First-principles data

Formula; Symmetry; Theory; ΔE_f [eV atom⁻¹]
Co6RhPt; P-6m2; DFT-r2SCAN; -0.05